First-principles data

C2H4N3S2Br [No. 2] by r2SCAN+D4 → D_calc 2.13 g/cm3, energy relative to the most stable decomposition products 114 meV atom⁻¹
K3U4O12 [No. 99] by r2SCAN meta-GGA → calculated minimum direct band gap 0.17 eV
Li3Sc3Ni2Pb3 [No. 156] by r2SCAN meta-GGA → D_calc 7.64 g/cm3, atomization energy per atom 3.54 eV/atom, density of states at the Fermi level 0.083 per eV per atom
Rb2NiCoCl6 [P4/mmm] by r2SCAN+U+rVV10 → site magnetic moment (max.) 2.63 μ_B, saturation magnetization 0.00 T, energy advantage of parallel spin alignment over the best alternative arrangement -109 meV per magnetic atom